Calculated properties

With r2SCAN, we obtain for Sc1 Sn2 (space group I4_1/amd) a Wulff shape elongation of 1, an ECS flatness of 1.11, a percentage of total facet area from the dominant form in the equilibrium morphology of 38 %, a weighted surface energy γ̄ (Wulff shape) of 0.83 J/m^2, a formation energy of a 5 nm nanoparticle of -0.320 eV atom⁻¹ and a sphericity of the equilibrium crystal shape of 0.95.
Calculations on β′-NbRu with r2SCAN yield a Wulff shape elongation of 1, an ECS flatness of 1.05, a percentage of total facet area from the dominant form in the equilibrium morphology of 49.9 %, a weighted surface energy γ̄ (Wulff shape) of 2.13 J/m^2, a formation energy of a 5 nm nanoparticle of 0.037 eV atom⁻¹ and a sphericity of the equilibrium crystal shape of 0.95.
With r²SCAN+rVV10, we obtain for Bi1 La1 O3 (space group C2/c) (remark: with most of the surface rearranged) a Wulff shape elongation of 1.08, an ECS flatness of 1.04, a percentage of total facet area from the dominant form in the equilibrium morphology of 49 %, a weighted surface energy γ̄ (Wulff shape) of 0.707 J/m^2, a formation energy of a 5 nm nanoparticle of -2.375 eV atom⁻¹ and a sphericity of the equilibrium crystal shape of 0.91.
Calculations on CuCrO2 (space group P63/mmc) with r²SCAN+U yield a Wulff shape elongation of 1.655, an ECS flatness of 1, a percentage of total facet area from the dominant form in the equilibrium morphology of 63 %, a weighted surface energy γ̄ (Wulff shape) of 1.50 J/m^2, a formation energy of a 5 nm nanoparticle of -1.624 eV atom⁻¹ and a sphericity of the equilibrium crystal shape of 0.91.
With r²SCAN+rVV10, we obtain for Bi1 Ni6 Pr12 (space group Im-3) a Wulff shape elongation of 1, an ECS flatness of 1, a weighted surface energy γ̄ (Wulff shape) of 1.06 J/m^2, a formation energy of a 5 nm nanoparticle of -0.062 eV atom⁻¹, a sphericity of the equilibrium crystal shape of 0.97 and a relative area of the {100} form in the equilibrium morphology of 11.7 %.
With r²SCAN+rVV10, we obtain for Sb3 Se2 Te2 (space group C2/m) a Wulff shape elongation of 1.05, an ECS flatness of 1.32, a percentage of total facet area from the dominant form in the equilibrium morphology of 36 %, a weighted surface energy γ̄ (Wulff shape) of 0.262 J/m^2, a formation energy of a 5 nm nanoparticle of -0.061 eV atom⁻¹ and a sphericity of the equilibrium crystal shape of 0.91.
With r²SCAN+rVV10, we obtain for LaIn5 (space group Immm) a Wulff shape elongation of 1.01, an ECS flatness of 1.013, a percentage of total facet area from the dominant form in the equilibrium morphology of 43 %, a weighted surface energy γ̄ (Wulff shape) of 0.76 J/m^2, a formation energy of a 5 nm nanoparticle of -0.239 eV atom⁻¹ and a sphericity of the equilibrium crystal shape of 0.95.
Calculations on TiB (titanium monoboride) (space group Pnma) with r²SCAN+rVV10 yield a Wulff shape elongation of 1.07, an ECS flatness of 1.01, a percentage of total facet area from the dominant form in the equilibrium morphology of 23 %, a weighted surface energy γ̄ (Wulff shape) of 3.334 J/m^2, a formation energy of a 5 nm nanoparticle of -0.631 eV atom⁻¹ and a sphericity of the equilibrium crystal shape of 0.95.
With r2SCAN, we obtain for Li9 Nb14 S28 (space group P-1) a Wulff shape elongation of 1.04, an ECS flatness of 3.01, a percentage of total facet area from the dominant form in the equilibrium morphology of 50 %, a weighted surface energy γ̄ (Wulff shape) of 0.69 J/m^2, a formation energy of a 5 nm nanoparticle of -1.332 eV atom⁻¹ and a sphericity of the equilibrium crystal shape of 0.76.
With r²SCAN+rVV10, we obtain for As1 Bi5 Ca8 (space group I-4) (remark: with most of the surface rearranged) a Wulff shape elongation of 1, an ECS flatness of 1, a percentage of total facet area from the dominant form in the equilibrium morphology of 21 %, a weighted surface energy γ̄ (Wulff shape) of 0.70 J/m^2, a formation energy of a 5 nm nanoparticle of -0.911 eV atom⁻¹ and a sphericity of the equilibrium crystal shape of 0.97.
With r²SCAN+rVV10, we obtain for SrMg5Si2 (space group Immm) a Wulff shape elongation of 1.05, an ECS flatness of 1.01, a percentage of total facet area from the dominant form in the equilibrium morphology of 35 %, a weighted surface energy γ̄ (Wulff shape) of 0.852 J/m^2, a formation energy of a 5 nm nanoparticle of -0.070 eV atom⁻¹ and a sphericity of the equilibrium crystal shape of 0.94.
With r²SCAN+rVV10, we obtain for Co1 La1 Sb2 (space group P4/nmm) a Wulff shape elongation of 1, an ECS flatness of 1.05, a percentage of total facet area from the dominant form in the equilibrium morphology of 43 %, a weighted surface energy γ̄ (Wulff shape) of 1.03 J/m^2, a formation energy of a 5 nm nanoparticle of -0.542 eV atom⁻¹ and a sphericity of the equilibrium crystal shape of 0.95.
Calculations on Al1 La5 Te4 (space group I4/m) with r²SCAN+rVV10 yield a Wulff shape elongation of 1.02, an ECS flatness of 1, a weighted surface energy γ̄ (Wulff shape) of 0.66 J/m^2, a formation energy of a 5 nm nanoparticle of -1.352 eV atom⁻¹, a sphericity of the equilibrium crystal shape of 0.84 and a relative area of the {001} form in the equilibrium morphology of 34.4 %.
Calculations on Bi1 Se2 Y4 (space group Cmcm) with r2SCAN yield a Wulff shape elongation of 1.13, an ECS flatness of 1.05, a percentage of total facet area from the dominant form in the equilibrium morphology of 55 %, a weighted surface energy γ̄ (Wulff shape) of 0.728 J/m^2, a formation energy of a 5 nm nanoparticle of -1.293 eV atom⁻¹ and a sphericity of the equilibrium crystal shape of 0.89.
With r²SCAN+rVV10, we obtain for ordered Hg0.5Zn0.5Te (space group P-4m2) a Wulff shape elongation of 1, an ECS flatness of 1.13, a percentage of total facet area from the dominant form in the equilibrium morphology of 50 %, a weighted surface energy γ̄ (Wulff shape) of 0.336 J/m^2, a formation energy of a 5 nm nanoparticle of -0.252 eV atom⁻¹ and a sphericity of the equilibrium crystal shape of 0.93.
Calculations on Sr3Ru2O9 (space group P-1) with r2SCAN yield a Wulff shape elongation of 1.3, an ECS flatness of 1.31, a percentage of total facet area from the dominant form in the equilibrium morphology of 34 %, a weighted surface energy γ̄ (Wulff shape) of 0.49 J/m^2, a formation energy of a 5 nm nanoparticle of -1.947 eV atom⁻¹ and a sphericity of the equilibrium crystal shape of 0.856.
With r²SCAN+rVV10, we obtain for Ba3GeO5 (space group I4/mcm) a Wulff shape elongation of 1.103, an ECS flatness of 1, a percentage of total facet area from the dominant form in the equilibrium morphology of 41 %, a weighted surface energy γ̄ (Wulff shape) of 0.95 J/m^2, a formation energy of a 5 nm nanoparticle of -2.680 eV atom⁻¹ and a sphericity of the equilibrium crystal shape of 0.93.
With r2SCAN, we obtain for Ca1 In1 (space group I4/mmm) a Wulff shape elongation of 1, an ECS flatness of 1.006, a percentage of total facet area from the dominant form in the equilibrium morphology of 52 %, a weighted surface energy γ̄ (Wulff shape) of 0.70 J/m^2, a formation energy of a 5 nm nanoparticle of -0.428 eV atom⁻¹ and a sphericity of the equilibrium crystal shape of 0.94.
With r²SCAN+rVV10, we obtain for Pd2S3 (space group Cmcm) a Wulff shape elongation of 1.35, an ECS flatness of 4.768, a percentage of total facet area from the dominant form in the equilibrium morphology of 68 %, a weighted surface energy γ̄ (Wulff shape) of 0.39 J/m^2, a formation energy of a 5 nm nanoparticle of -0.223 eV atom⁻¹ and a sphericity of the equilibrium crystal shape of 0.60.
With r2SCAN, we obtain for Sc5Ge3 (space group P63/mcm) a Wulff shape elongation of 1, an ECS flatness of 1.26, a percentage of total facet area from the dominant form in the equilibrium morphology of 28 %, a weighted surface energy γ̄ (Wulff shape) of 1.514 J/m^2, a formation energy of a 5 nm nanoparticle of -0.683 eV atom⁻¹ and a sphericity of the equilibrium crystal shape of 0.97.
Calculations on Nb1 Se1 Te1 (space group R3m) with r²SCAN+rVV10 yield a Wulff shape elongation of 1, an ECS flatness of 4.09, a percentage of total facet area from the dominant form in the equilibrium morphology of 59 %, a weighted surface energy γ̄ (Wulff shape) of 0.432 J/m^2, a formation energy of a 5 nm nanoparticle of -0.656 eV atom⁻¹ and a sphericity of the equilibrium crystal shape of 0.69.
With r2SCAN, we obtain for C3 Mo2 Zr2 (space group C2/m) a Wulff shape elongation of 1.12, an ECS flatness of 1.02, a percentage of total facet area from the dominant form in the equilibrium morphology of 61 %, a weighted surface energy γ̄ (Wulff shape) of 2.045 J/m^2, a formation energy of a 5 nm nanoparticle of -0.386 eV atom⁻¹ and a sphericity of the equilibrium crystal shape of 0.85.
With r2SCAN, we obtain for TiSn2O6 (space group P42/mnm) a Wulff shape elongation of 1.4, an ECS flatness of 1, a percentage of total facet area from the dominant form in the equilibrium morphology of 48 %, a weighted surface energy γ̄ (Wulff shape) of 1.24 J/m^2, a formation energy of a 5 nm nanoparticle of -2.203 eV atom⁻¹ and a sphericity of the equilibrium crystal shape of 0.90.
Calculations on Ag1 In3 P2 Se2 (space group P-4m2) with r²SCAN+rVV10 yield a Wulff shape elongation of 1, an ECS flatness of 2.23, a percentage of total facet area from the dominant form in the equilibrium morphology of 41 %, a weighted surface energy γ̄ (Wulff shape) of 0.56 J/m^2 and a formation energy of a 5 nm nanoparticle of -0.289 eV atom⁻¹.